Task: estimate the HSE06 result for the point defect Ru(Sb) in a sheet of AgGa2S5Sb (1 out of 4) (remark: doubtful).
Answer: work function 4.20 eV

Q: What does r²SCAN give for the Ge3PtSr(100) surface (I4mm) (9.0 Å thick layer) (remark: doubtful)?
A: The density of states within about 0.2 eV of the Fermi level is 0.348 states/eV per atom.

Task: estimate the HSE06 result for the point defect Vac(P)^{0} in BaBiP2Pd4 (P4/mmm) (32-atom supercell, elemental reference states) (remark: doubtful: it includes the strain energy of another functional's geometry).
Answer: defect formation energy 1.69 eV

Task: estimate the PBEsol+DMFT result for GdPdAl (P-62m) (remark: 4f levels left out).
Answer: calculated band gap 0.00 eV

Q: What does r²SCAN give for Hf5N4Ti2Zr (P1)?
A: The lattice constant a is 5.249 Å, the lattice constant b is 6.147 Å and the lattice constant c is 6.147 Å.

Q: What does HSE06+D3(BJ) give for O3Sn2 (C2/m)?
A: The mean electron mass is 0.35 m_e.

Q: What does HSE06 give for Sb substituting for Si in BaCa2MgSi2O8 (P-3) (1 in 6)?
A: The calculated widest gap near the Fermi level is 2.224 eV, the calculated gap between filled and empty levels is 1.898 eV, the net spin moment of the cell is 1 μB and the largest spin moment on one atom is 0.256 μB.

Task: estimate the HSE06 result for a neutral Ga-on-Al antisite in a sheet of GaAlS3 (20-atom cell).
Answer: electron affinity 4.02 eV

Q: What does r²SCAN give for the point defect Vac(K)^{0} (10-fold site) in K2P3 (Fddd) (supercell size: 40 atoms)?
A: The net spin moment of the cell is 1 μB and the largest spin moment on one atom is 0.087 μB.

Task: estimate the MGGAC result for a (11-20) film of LaScSe2 (about 12 Å thick (on the ordered crystal's own axes)).
Answer: density of states within about 0.2 eV of the Fermi level 0.484 states/eV per atom

Q: What does PBEsol give for the AgZn4(001) surface (I4/mmm) (9.6 Å thick layer) (remark: doubtful)?
A: The work function is 4.37 eV.

Task: estimate the r²SCAN result for the CaCuPdZn(11-20) surface (R3m) (8.5 Å thick layer).
Answer: density of states within about 0.2 eV of the Fermi level 0.441 states/eV per atom

Q: What does r²SCAN give for a neutral Ti vacancy (site 2 of 2) in Ti4C2AsSe (P-6m2) (32-atom cell)?
A: The density of states within about 0.4 eV of the Fermi level is 0.475 states/eV per atom.

Q: What does PBEsol give for the Ag2Ca4GaIn(11-20) surface (R-3m) (7.8 Å thick layer)?
A: The work function is 3.35 eV.

Task: estimate the HISS result for the AlGaNP(110) surface (Pmc21) (15.2 Å thick layer).
Answer: calculated smallest direct gap 2.283 eV

Task: estimate the r²SCAN result for the point defect Ru(Ir) in Co3FeIr4 (C2/m) (1 out of 16) (remark: doubtful: the cells may be in different spin or electronic states, so their differences needn't come from the stated change).
Answer: lattice constant c 7.709 Å and change in volume per atom -0.989 %

Task: estimate the r²SCAN result for a (010) film of ScPdAu4 (about 9 Å thick (on the ordered crystal's own axes), with Zn for the outermost Au).
Answer: calculated band gap 0.00 eV

Q: What does r²SCAN give for Ag4Sc7TaZn4 (I4/mmm) (two dopants in close proximity)?
A: The shortest distance between the two Ta atoms is 2.729 Å.

Task: estimate the PBEsol result for the Co3Ru(11-20) surface (P-6m2) (7.7 Å thick layer).
Answer: calculated band gap 0.00 eV

Q: What does PBEsol give for KNaPdAs2 (Cmcm)?
A: The volume is 24.0 Å³/atom.

Task: estimate the r²SCAN result for Co2Ge4NbNi2W3 (Pm).
Answer: calculated band gap 0.00 eV

Task: estimate the r²SCAN result for the point defect Zn(Ag) in AgAl3As2Te2 (P-4m2) (1 out of 4).
Answer: substitution energy 0.72 eV

Task: estimate the r²SCAN result for the LuO4P(001) surface (I41/a) (5.5 Å thick layer).
Answer: electron affinity 2.15 eV

Task: estimate the r²SCAN+rVV10 result for the point defect Cl(Te) (site 1 of 4) in Mo4S3SeTe4 (P3m1) (1 out of 12).
Answer: substitution energy -0.52 eV